Simulation summary

| formula | symmetry | method | remark | net moment [μB/atom] |
|---|---|---|---|---|
| Ca3CdS4 | C2/m | r2SCAN+rVV10 | - | 0.00 |
| LaDyRu2Si2 | P4/nmm | r2SCAN | 4f moments left out | 0.00 |